DFT results

r2SCAN+rVV10 gives Mg₂GeSe₄ (I4̄2m, #121) (temp. 600 K) a phonon thermal conductivity (κph) of 1.9 W m⁻¹ K⁻¹, a lattice contribution to thermal conductivity in the isotopically pure limit of 1.9 W m⁻¹ K⁻¹, a lattice thermal conductivity at a grain size of 100 nm of 1.5 W m⁻¹ K⁻¹, a phonon thermal diffusivity Dph of 1.3 mm²/s, a volumetric heat capacity at constant volume of 1.50 MJ/(m³ K) and an anharmonic phonon linewidth as a percentage of phonon frequency (weighted by heat capacity) of 2.9.

r2SCAN and r2SCAN+rVV10 predicts that PrLuSe₃ (Cmcm, #63) has an electronic dielectric constant of 7.79, an ionic permittivity of 9.57, a refractive index of 2.79, a birefringence of 0.089, a sub-bandgap reflectance of 0.223 and an electronic polarisability of 21.5 Å³ per formula unit.

PBEsol + spin-orbit coupling gives V₂WMo₂ (R3̄m, #166) a ħω_p,a of 6.5 eV and an ωp (E ∥ c) of 5.4 eV.

r²SCAN predicts that Li₃P₇ (P2₁2₁2₁, #19) has a peak electromechanical coupling k² of the shear thickness mode of 1.3 %, a maximum e31,f of 0.14 C/m² and a maximum piezoelectric energy-harvesting figure of merit (FOM) of 0.23 GPa.

HSE06 + spin-orbit coupling gives valence-band holes in Sr₂CaP₄ (Fdd2, #43) a maximum power factor divided by relaxation time at 300 K of 16 ×10¹⁰ W/(m K² s), a maximum power factor divided by relaxation time at 600 K of 26 ×10¹⁰ W/(m K² s) and a maximum power factor divided by relaxation time at 900 K of 32 ×10¹⁰ W/(m K² s).

r²SCAN gives pyrite-type MgSe2 (Pa-3) a maximum phonon frequency of 296 cm⁻¹, an ωLO,max at Γ of 296 cm⁻¹, an average phonon wavenumber of 170 cm⁻¹, a Debye temperature θD from the average phonon frequency of 327 K, a width of the widest forbidden frequency range between phonon bands of 61 cm⁻¹ and a zero-point energy (ZPE) of 31.7 meV per atom.

r2SCAN+rVV10 gives BaLa₂MnSe₅ (I4/mcm, #140) (temp. 600 K) a κL along a of 0.58 W m⁻¹ K⁻¹, a b-axis lattice thermal conductivity of 0.58 W m⁻¹ K⁻¹ and a lattice thermal conductivity along the c axis of 0.50 W m⁻¹ K⁻¹.

r2SCAN and PBEsol+U predicts that Nd₄MnOSe₆ (P6₃mc, #186) (remark: signs depend on the cell's orientation) has a piezoelectric coefficient d15 of -17.3 pC/N, a piezoelectric coefficient d31 of -0.2 pC/N and a piezoelectric coefficient d33 of -2.2 pC/N.

r²SCAN gives InB5O8(OH)2 (C2) a wavenumber of the most intense Raman band of 483 cm⁻¹, a % of total integrated Raman intensity in the dominant peak of 11, a Raman efficiency of the strongest peak of 10 ×10⁻⁹ per cm per sr, a Raman efficiency summed over all modes of 88 ×10⁻⁹ per cm per sr and an average ion-clamped dielectric constant of 2.97.

PBEsol+U predicts that MnGeO₃ ilmenite has a vibrational frequency with the highest IR intensity of 453 cm⁻¹, an intensity of the strongest IR band of 1472 km/mol, a total IR intensity of 3522 km/mol and a wavenumber of the highest-lying longitudinal polar phonon of 677 cm⁻¹.

r2SCAN+rVV10 predicts that ordered Cd₀.₅Zn₀.₅Te₀.₅Se₀.₅ (I2₁2₁2₁, #24) has an E_form of -0.63 eV/atom.

r²SCAN gives Cr3Si-type V₃Pt a dω/dP of the highest-frequency phonon of 1.2 cm-1/GPa, a Grüneisen constant of the highest-frequency vibration of 0.90 and a B of 214 GPa.

HSE06 + spin-orbit coupling gives valence-band holes in KAu(SO₄)₂ (C2/c, #15) (remark: The holes are so heavy that they may hop rather than move in bands, which the calculation assumes) a maximum power factor divided by relaxation time at 300 K of 9.7 ×10¹⁰ W/(m K² s), a maximum power factor divided by relaxation time at 600 K of 10 ×10¹⁰ W/(m K² s) and a maximum power factor divided by relaxation time at 900 K of 9.3 ×10¹⁰ W/(m K² s).

r2SCAN+rVV10 predicts that Ca₄P₂Te (Fd3̄m, #227) has a specific heat at constant volume at 298 K of 0.465 J/(g K).

r2SCAN+rVV10 gives Bi₂Sn₂Te₅ (P3̄m1, #164) an rms displacement of Bi along c at 298 K of 0.132 Å, a root-mean-square displacement of bismuth perpendicular to the c axis at 298 K of 0.115 Å, an rms displacement of Sn along c at 298 K of 0.128 Å, a root-mean-square displacement of tin perpendicular to the c axis at 298 K of 0.118 Å, an rms displacement of Te along c at 298 K of 0.111 Å and a root-mean-square displacement of tellurium perpendicular to the c axis at 298 K of 0.101 Å.

r2SCAN+rVV10 and r2SCAN predicts that AgAl₅Se₈ (P4̄2m, #111) has a maximum longitudinal piezoelectric stress coefficient of 0.13 C/m², a maximum longitudinal piezoelectric strain constant of 2.7 pC/N, a maximum shear piezoelectric coefficient d of 5.0 pC/N, a hydrostatic d coefficient magnitude of 0.0 pC/N, a maximum longitudinal piezoelectric voltage coefficient g33* of 37.4 mV m/N and a maximum k_t² of 0.4 %.